Computed values

Compound, System, Method, Remark, Result
a-InGaZnO (In:Ga:Zn = 1:2:1), "Ga atom (bonded to 4 O; 2.90 Å from the defect) at interstitial H (charge -1; as a hydroxyl; nearest metals Ga at 2.4 Å, Ga at 2.4 Å, In at 2.8 Å, Ga at 2.9 Å and Ga at 3.0 Å)", HSE06 on r²SCAN geometries, "such values missed their lab check; a learned potential made the glass; it may ionize in a larger cell; metals trap two of the electrons, and in HSE06 such forms are almost never as stable as charge +1; includes a lasting rearrangement of the glass", NQCC C_Q for Ga-71 22.0 MHz
amorphous Ga-Zn mixed oxide with a molar Ga-to-Zn ratio of 1:1, "Ga atom (bonded to 4 O; 3.39 Å from the defect) at interstitial H (charge -1; as H on metal; nearest metals Zn at 1.6 Å, Zn at 1.8 Å, Ga at 2.8 Å, Zn at 2.9 Å and Zn at 2.9 Å)", HSE06 on r²SCAN geometries, such values missed their lab check; a learned potential made the glass; usually not the lowest form at this charge, NQCC C_Q for Ga-71 12.5 MHz
amorphous Ga-Zn mixed oxide with a molar Ga-to-Zn ratio of 2:1, "Ga atom (bonded to 5 O; to 4 O without the defect; 2.57 Å from the defect) at an O vacancy holding two H (charge +2; as one H on metal and a hydroxyl; the missing O was bonded to 2 Ga and 1 Zn; nearest metals Zn at 1.7 Å, Ga at 1.8 Å, Ga at 3.1 Å, Ga at 3.3 Å and Ga at 3.3 Å)", HSE06 on r²SCAN geometries, "such values missed their lab check; a learned potential made the glass; includes a lasting rearrangement of the glass; the sign means little, as η is near 1", NQCC C_Q for Ga-71 26.8 MHz
a-InGaZnO (In:Ga:Zn = 2:1:3), "Ga atom (bonded to 4 O at 1.79 to 1.88 Å), quenched sample no. 4, free of defects", r²SCAN, such values missed their lab check; a learned potential made the glass, NQCC C_Q for Ga-71 -13.5 MHz; electric field gradient asymmetry parameter 0.82
a-InGaZnO (In:Ga:Zn = 2:3:1), "Ga atom (bonded to 4 O; 2.57 Å from the defect) at interstitial H (charge +1; as a hydroxyl; nearest metals Ga at 2.5 Å, Ga at 2.6 Å, Ga at 2.6 Å, Zn at 2.7 Å and In at 2.8 Å)", r²SCAN, "such values missed their lab check; a learned potential made the glass; the sign means little, as η is near 1", NQCC C_Q for Ga-71 17.5 MHz; electric field gradient asymmetry parameter 0.94
amorphous In-Ga oxide (In:Ga = 1:2), "Ga atom (bonded to 5 O at 1.84 to 2.07 Å), defect-free, quenched sample 4", r²SCAN, such values missed their lab check; a learned potential made the glass, NQCC C_Q for Ga-71 -19.4 MHz; electric field gradient asymmetry parameter 0.47
amorphous Ga-Zn oxide (Ga:Zn = 5:1), "Ga atom (bonded to 5 O at 1.86 to 2.13 Å) (the lower in coupling of 2 such), defect-free, quenched sample 8", HSE06 on r²SCAN geometries, such values missed their lab check; a learned potential made the glass, NQCC C_Q for Ga-71 -17.1 MHz
Ga₂O₃ in the amorphous phase, "Ga atom (bonded to 5 O at 1.85 to 2.10 Å) (the higher in coupling of 2 such), quenched sample no. 7, free of defects", r²SCAN, such values missed their lab check; a learned potential made the glass, NQCC C_Q for Ga-71 -6.2 MHz; electric field gradient asymmetry parameter 0.60
amorphous In-Ga mixed oxide with a molar In-to-Ga ratio of 3:1, "Ga atom (bonded to 4 O; 2.95 Å from the defect) at an O vacancy with one H 2.6 Å away (charge -1; as H on metal; the missing O was bonded to 3 In; the metals nearest to the vacant site are In at 1.6 Å, In at 2.2 Å, In at 2.5 Å, In at 2.8 Å and Ga at 3.0 Å)", HSE06 on r²SCAN geometries, "such values missed their lab check; a learned potential made the glass; it may ionize in a larger cell; metals trap two of the electrons, and in HSE06 such forms are almost never as stable as charge +1; the sign means little, as η is near 1", NQCC C_Q for Ga-71 9.3 MHz
a-InGaZnO (In:Ga:Zn = 1:1:4), "Ga atom (bonded to 5 O; to 4 O without the defect; 2.71 Å from the defect) at interstitial H (charge -1; as a hydroxyl; nearest metals Zn at 2.4 Å, Ga at 2.6 Å, Zn at 2.6 Å, Ga at 2.7 Å and Zn at 2.8 Å)", HSE06 on r²SCAN geometries, "such values missed their lab check; a learned potential made the glass; the structure isn't a minimum in HSE06; it may ionize in a larger cell; metals trap two of the electrons, and in HSE06 such forms are almost never as stable as charge +1; includes a lasting rearrangement of the glass; the sign means little, as η is near 1", NQCC C_Q for Ga-71 -19.8 MHz
amorphous In-Ga mixed oxide with a molar In-to-Ga ratio of 2:1, "Ga atom (neighbours O at 1.83, 1.86, 1.86, 2.02 and 2.34 Å; nearest metal In at 3.11 Å; 3.08 Å from the defect) at interstitial H (charge +1; as a hydroxyl; nearest metals Ga at 2.4 Å, In at 2.6 Å, Ga at 2.8 Å, Ga at 2.9 Å and In at 3.0 Å)", r²SCAN, such values missed their lab check; a learned potential made the glass, NQCC C_Q for Ga-71 26.4 MHz; electric field gradient asymmetry parameter 0.02
a-InGaZnO (In:Ga:Zn = 2:1:1), "Ga atom (bonded to 4 O; to 5 O without the defect; 2.20 Å from the defect) at an O vacancy holding one H (charge +1; as H on metal; the missing O was bonded to 1 In and 2 Ga; nearest metals Ga at 1.7 Å, Ga at 2.2 Å, In at 2.3 Å, In at 3.0 Å and Zn at 3.4 Å)", r²SCAN, such values missed their lab check; a learned potential made the glass, NQCC C_Q for Ga-71 27.5 MHz; electric field gradient asymmetry parameter 0.35
a-InGaZnO (In:Ga:Zn = 5:1:3), "Ga atom (bonded to 4 O; 2.94 Å from the defect) at interstitial H (charge -1; as H on metal; nearest metals In at 1.8 Å, In at 1.9 Å, Zn at 2.8 Å, Ga at 2.9 Å and Zn at 3.2 Å)", HSE06 on r²SCAN geometries, such values missed their lab check; a learned potential made the glass; usually not the lowest form at this charge, NQCC C_Q for Ga-71 -11.0 MHz
amorphous In-Ga mixed oxide with a molar In-to-Ga ratio of 1:5, "Ga atom (bonded to 4 O at 1.84 to 1.89 Å) (the 2nd highest in coupling of 3 such), quenched sample no. 3, free of defects", r²SCAN, such values missed their lab check; a learned potential made the glass, NQCC C_Q for Ga-71 10.5 MHz; electric field gradient asymmetry parameter 0.87
a-InGaZnO (In:Ga:Zn = 3:2:1), "Ga atom (bonded to 4 O; 3.80 Å from the defect) at an O vacancy (charge 0; the missing O was bonded to 3 In; nearest metals In at 1.7 Å, In at 2.0 Å, In at 2.3 Å, Ga at 3.0 Å and Ga at 3.5 Å)", r²SCAN, such values missed their lab check; a learned potential made the glass, NQCC C_Q for Ga-71 14.8 MHz; electric field gradient asymmetry parameter 0.51
InGaZnO₄ in the amorphous phase, "Ga atom (bonded to 4 O; 2.55 Å from the defect) at interstitial H (charge -1; as a hydroxyl; nearest metals Ga at 2.6 Å, Ga at 2.7 Å, In at 2.9 Å, Ga at 3.0 Å and Ga at 3.4 Å)", HSE06 on r²SCAN geometries, "such values missed their lab check; a learned potential made the glass; metals trap two of the electrons, and in HSE06 such forms are almost never as stable as charge +1; includes a lasting rearrangement of the glass; the sign means little, as η is near 1", NQCC C_Q for Ga-71 25.7 MHz
amorphous In-Ga-Zn oxide (In:Ga:Zn = 4:1:1), "Ga atom (bonded to 4 O at 1.82 to 1.89 Å) (the lower in coupling of 2 such), defect-free, quenched sample 7", HSE06 on r²SCAN geometries, such values missed their lab check; a learned potential made the glass, NQCC C_Q for Ga-71 12.2 MHz
a-InGaZnO (In:Ga:Zn = 1:4:1), "Ga atom (bonded to 4 O; to 5 O without the defect; 3.96 Å from the defect) at an O vacancy holding one H (charge -1; as H on metal; the missing O was bonded to 1 In and 3 Ga; nearest metals Ga at 1.8 Å, Ga at 2.0 Å, In at 2.5 Å, Ga at 2.5 Å and Ga at 3.1 Å)", r²SCAN, "such values missed their lab check; a learned potential made the glass; metals trap two of the electrons, and in HSE06 such forms are almost never as stable as charge +1", NQCC C_Q for Ga-71 -16.8 MHz; electric field gradient asymmetry parameter 0.65
a-InGaZnO (In:Ga:Zn = 10:1:1), "Ga atom (neighbours O at 1.80, 1.83 and 1.86 Å; H at 1.59 Å; nearest metal Ga at 3.03 Å; 1.59 Å from the defect) at an O vacancy holding two H (charge 0; as two H on metals; the missing O was bonded to 2 Ga and 1 Zn; nearest metals Ga at 1.6 Å, Ga at 2.1 Å, Zn at 2.1 Å, Ga at 3.2 Å and In at 3.5 Å)", r²SCAN, such values missed their lab check; a learned potential made the glass; includes a lasting rearrangement of the glass, NQCC C_Q for Ga-71 9.3 MHz; electric field gradient asymmetry parameter 0.83
amorphous In-Ga-Zn oxide (In:Ga:Zn = 1:3:2), "Ga atom (bonded to 4 O; 3.64 Å from the defect) at interstitial H (charge -1; as a hydroxyl; nearest metals Ga at 2.5 Å, Zn at 2.5 Å, Zn at 2.6 Å, Ga at 2.7 Å and In at 2.9 Å)", r²SCAN, "such values missed their lab check; a learned potential made the glass; metals trap two of the electrons, and in HSE06 such forms are almost never as stable as charge +1; includes a lasting rearrangement of the glass; the sign means little, as η is near 1", NQCC C_Q for Ga-71 -19.6 MHz; electric field gradient asymmetry parameter 0.90